Computed values

A nearest-neighbor Vac$_{\mathrm{Ge}}$–B$_{\mathrm{Ge}}$ pair in zincblende Si$_{0.5}$Ge$_{0.5}$ (an ordered alloy, net spin 0 μB at charge -1 and 1 μB at charge -2, in a metastable form at charge -1) was studied in HSE06 (remark: the same atoms are lower as another defect; the spin is unsure; the pair isn't bound at some charges; other motions may carry the capture; such barriers missed their lab check, and real ones can be far lower), where its non-radiative electron-capture barrier by Marcus theory, starting from charge state -1 equals 0.10 eV and its nonradiative hole capture barrier in the Marcus approximation, charge state -2 before capture equals 0.32 eV. Ga on Hf's site next to a vacancy of O in HfZrO4 (Pc) (on the O site with 2 Hf + 1 Zr neighbours at a mean 2.11 Å, net spin 0 μB at charge -1 and 1 μB at charge -2) was studied in r2SCAN (remark: from an extrapolated curve; such barriers missed their lab check, and real ones can be far lower), where its non-radiative electron-capture barrier by Marcus theory, starting from charge state -1 equals 0.11 eV. Within HSE06, a nearest-neighbor Vac$_{\mathrm{O}}$–C$_{\mathrm{Si}}$ pair in α-quartz SiO$_{2}$ (P3$_{2}$21, trigonal) (net spin 0 μB at charge -2 and 1 μB at charge -3, in a metastable form at charge -2) (remark: it has rearranged away from the named sites; an unsure charge correction; one vibration describes it poorly; from an extrapolated curve; such barriers missed their lab check, and real ones can be far lower) is found to have a non-radiative electron-capture barrier by Marcus theory, starting from charge state -2 of 0.66 eV. A C$_{\mathrm{La}}$ center in A-La$_{2}$O$_{3}$ (net spin 1 μB at charge -2 and 2 μB at charge -3, in a metastable form at charge -3) was studied in HISS (remark: it has rearranged away from the named sites; one charge is never the lowest (negative U); the same atoms are lower as another defect; from an extrapolated curve; such barriers missed their lab check, and real ones can be far lower), where its non-radiative electron-capture barrier by Marcus theory, starting from charge state -2 equals 0.12 eV. Within DD-r2SCAN, Co on Al's site in rhombohedral LaAlO3 (R-3c) (net spin 0 μB at charge 0 and 1 μB at charge -1, in a metastable form at charge -1) (remark: a lower electronic state was found; a real capture probably passes through an excited state; such barriers missed their lab check, and real ones can be far lower) is found to have a non-radiative electron-capture barrier by Marcus theory, starting from charge state 0 of 0.33 eV, a classical activation energy for hole capture at charge -1, from the CC diagram of 0.86 eV and a nonradiative hole capture barrier in the Marcus approximation, charge state -1 before capture of 0.71 eV. A nearest-neighbor H$_{\mathrm{i}}$–N$_{\mathrm{C}}$ pair in 4H-SiC (on the quasi-cubic site of C, net spin 1 μB at charge +1 and 0 μB at charge 0) was studied in r2SCAN (remark: one charge is never the lowest (negative U); the carrier changes its orbital on the way; from an extrapolated curve; such barriers missed their lab check, and real ones can be far lower), where its non-radiative electron-capture barrier by Marcus theory, starting from charge state +1 equals 1.27 eV and its nonradiative hole capture barrier in the Marcus approximation, charge state 0 before capture equals 0.12 eV. Within HISS, a Vac$_{\mathrm{Al}}$ center in theta-Al$_{2}$O$_{3}$ (on the Al site with 4 O neighbours at a mean 1.77 Å, net spin 3 μB at charge +2 and 2 μB at charge +1) (remark: the same atoms are lower as another defect; the spin is unsure; from an extrapolated curve; such barriers missed their lab check, and real ones can be far lower) is found to have a nonradiative hole capture barrier in the Marcus approximation, charge state +1 before capture of 0.19 eV. Co on Ti's site in anatase TiO2 (I41/amd) (net spin 3 μB at charge +2 and 2 μB at charge +1, in a metastable form at charge +2) was studied in HISS (remark: the same atoms are lower as another defect; other motions may carry the capture; such barriers missed their lab check, and real ones can be far lower), where its non-radiative electron-capture barrier by Marcus theory, starting from charge state +2 equals 0.90 eV. Within HISS, a nearest-neighbor Vac$_{\mathrm{O}}$–S$_{\mathrm{O}}$ pair in β-Ga$_{2}$O$_{3}$ (on the O site with 3 Ga neighbours at a mean 1.91 Å and the O site with 3 Ga neighbours at a mean 1.87 Å, net spin 1 μB at charge +1 and 0 μB at charge 0, in a metastable form at charge +1) (remark: one charge is never the lowest (negative U); the host also self-traps holes; such barriers missed their lab check, and real ones can be far lower) is found to have a nonradiative hole capture barrier in the Marcus approximation, charge state 0 before capture of 0.33 eV. Within HSE06, an Os$_{\mathrm{Ti}}$ center in antiferrodistortive SrTiO$_{3}$ (net spin 3 μB at charge +1 and 2 μB at charge 0) (remark: the carrier changes its orbital on the way; depends on the cell's size; may include a distortion of the host itself; such barriers missed their lab check, and real ones can be far lower) is found to have a non-radiative electron-capture barrier by Marcus theory, starting from charge state +1 of 0.00 eV, a classical activation energy for hole capture at charge 0, from the CC diagram of 0.94 eV and a nonradiative hole capture barrier in the Marcus approximation, charge state 0 before capture of 0.93 eV. Within HISS, a nearest-neighbor Cd$_{\mathrm{Ga}}$–Ca$_{\mathrm{Ga}}$ pair in wurtzite GaN (P6$_{3}$mc, hexagonal) (net spin 0 μB at charge 0 and 1 μB at charge -1) (remark: the spin is unsure; may be a broken-symmetry spin state; the carrier's state changes on the way, so the curve is extrapolated; such barriers missed their lab check, and real ones can be far lower) is found to have a non-radiative electron-capture barrier by Marcus theory, starting from charge state 0 of 2.34 eV. Within HSE06, a Re$_{\mathrm{Al}}$ center in wurtzite AlN (P6$_{3}$mc, hexagonal) (net spin 0 μB at charge 0 and 1 μB at charge -1, in a metastable form at charge -1) (remark: such barriers missed their lab check, and real ones can be far lower) is found to have a non-radiative electron-capture barrier by Marcus theory, starting from charge state 0 of 0.02 eV.